Calculated properties

| Crystal | Symmetry | System | lab value | Method | Remark | Result |
|---|---|---|---|---|---|---|
| Mo3Mn3C | Fd-3m, No. 227 | - | - | r2SCAN | - | shear modulus μ 125 GPa; Young's modulus 305 GPa |
| Ag2Pd3S4 | P21/c, No. 14 | - | - | r2SCAN | - | mean atomic volume 18.3 Å3/atom |
| Na4WSe4S | P21 | - | - | r2SCAN | - | crystallographic density Dx 3.60 g/cm³; ΔE vs. competing phases 43 meV/atom; cohesive energy per atom 3.50 eV per atom |
| V3Se5 | P-1, No. 2 | - | - | r2SCAN+rVV10 | - | mean atomic volume 20.0 Å3/atom |
| K2MnAgH6 | Fm-3m, No. 225 | - | - | r2SCAN | - | crystallographic density Dx 3.38 g/cm³; ΔE vs. competing phases 67 meV/atom; cohesive energy per atom 2.31 eV per atom; DOS at EF 0.07 per eV per atom |
| Ru2Ag3As5 | C2/m | - | - | r2SCAN+rVV10 | - | crystallographic density Dx 8.50 g/cm³; ΔE vs. competing phases 155 meV/atom; cohesive energy per atom 3.95 eV per atom; DOS at EF 0.26 per eV per atom |
| MgZnScAlS5 | P3m1, No. 156 | (11-20) slab | - | r2SCAN | - | surface energy γ 0.64 J m⁻² |
| Fe11O12 | P-1, No. 2 | - | - | r2SCAN+U | - | shear modulus μ 68 GPa; Young's modulus 180 GPa |
| Zr2TaNb2Mn6Fe2Al2 | I-4, No. 82 | - | - | r2SCAN | - | shear modulus μ 82 GPa; Young's modulus 196 GPa |
| ZrCoNi2P | I4/mmm, No. 139 | - | - | r2SCAN+rVV10 | - | computed VBM–CBM gap 0.00 eV |
| MnAg2Au2 | C2/m, No. 12 | - | - | r2SCAN | - | net spin moment 0.87 μB/atom |
| Sc2Mn3Ni | R-3m, No. 166 | - | - | r2SCAN | - | net spin moment 0.00 μB/atom |
| HfAsSe | Immm, No. 71 | - | - | r2SCAN+D4 | - | crystallographic density Dx 9.20 g/cm³; ΔE vs. competing phases -1 meV/atom; DOS at EF 0.13 per eV per atom |
| Be2TeSe | I-42d, No. 122 | - | - | r2SCAN | - | formation enthalpy -0.67 eV per atom |
| Ge3WN6 | P21 | - | - | r2SCAN | - | formation enthalpy -0.07 eV per atom |
| PaBC | Cmcm, No. 63 | - | - | r2SCAN | - | crystallographic density Dx 11.02 g/cm³; ΔE vs. competing phases -60 meV/atom; cohesive energy per atom 7.44 eV per atom; DOS at EF 0.38 per eV per atom |
| Cu3O4 | P21/c | - | - | r2SCAN+U+rVV10 | - | formation enthalpy -0.56 eV per atom |
| ZrTiVO6 | P2/c, No. 13 | - | - | r2SCAN+U | the magnetic order is undecided | net spin moment 0.11 μB/atom |
| MgAl2O4 | Cmcm | - | MgAl2O4 (spinel, Fd-3m): formation enthalpy = -2288 kJ/mol (298 K) | r2SCAN | - | formation enthalpy -3.16 eV per atom |
| Ni3CuAl4 | P4/mmm, No. 123 | - | - | derived from r2SCAN and from the RPA on formation and cohesion (on r2SCAN's orbitals) | - | RPA–DFT formation energy discrepancy 0.05 eV per atom |
| CsH | Pm-3m, No. 221 | - | CsH (Fm-3m): cohesive energy = 82 kcal/mol, or 1.78 eV per atom (atomization energy per formula unit); CsH (rock salt, Fm-3m): density = 3.42 g/cm³ (direct determination) | r2SCAN+rVV10 | - | crystallographic density Dx 4.17 g/cm³; ΔE vs. competing phases -80 meV/atom; cohesive energy per atom 1.86 eV per atom |
| GeV2S5 | R-3m, No. 166 | - | - | r2SCAN+rVV10 | the magnetic order is undecided | maximum magnetic moment on an individual atom 1.71 Bohr magnetons; magnetisation μ0M 0.31 T; E(lowest non-FM order) − E(FM) 1 meV per magnetic atom |
| Mn2Pd | Cmmm, No. 65 | - | - | r2SCAN | - | crystallographic density Dx 8.10 g/cm³; cohesive energy per atom 3.87 eV per atom; DOS at EF 0.434 per eV per atom |
| Mn4Ga3Ge | P4/mmm, No. 123 | - | - | r2SCAN | - | net spin moment 0.00 μB/atom |